Simulation summary

[HSE12s] La2RhSn4 (space group Amm2): calculated band gap = 0.0 eV
[r2SCAN+SOC] PtPd6Au2 (space group C2/m): calculated band gap = 0.0 eV
[r2SCAN+D3(BJ)] YAgSSe (space group R-3m), (10-11) surface, 11.2 Å film: calculated band gap = 1.7 eV
[vdW-DF3-opt2] (001) YScIr surface (space group Pnma), 17.1 Å film: calculated band gap = 0.0 eV
[HISS+SOC] (100) CsCuSe surface (space group Cmcm), 8.2 Å film: calculated band gap = 1.5 eV
[r2SCAN+D3(BJ)] Sr3CaS2Cl4 (space group Pm): calculated band gap = 4.2 eV
[DFT-PBEsol] lead dioxide (PbO2), (110) slab, about 9 Å thick, with Se for the outermost O: calculated band gap = 0.6 eV
[vdW-DF3-opt2] La2Co2Ge2N (space group C2/m), (010) surface, 7.9 Å film: calculated band gap = 0.0 eV